First-principles data

Sc4Rh2AuCu (R-3m) / SOGGA (remark: doubtful: it includes the strain energy of another functional's geometry) / formation energy: -0.70 eV per atom
ilmenite-type LiNbO₃, nickel atom occupying a lithium lattice site (Ni_Li), sublattice concentration 1/8 / LDA+U / net spin moment of the cell: 1 μB / largest spin moment on one atom: 1.516 μB
Sr₂HfS₄ (#55) / r2SCAN meta-GGA / hole mass (harmonic mean over directions): 0.642 m_e
W₃Al₄ (#139) / DFT (PBEsol) / volume: 15.2 Å³ per atom